Simulation summary

- bismuth trioxide (Bi2O3) in Pccn, #56: HSE06 heat of formation -1.11 eV atom⁻¹; vs experimental value: Bi2O3 (P21/c): formation enthalpy -573.9 kJ/mol
- Hf4SeS3 in P-6m2, #187: r²SCAN average volume per atom 17.7 Å^3/atom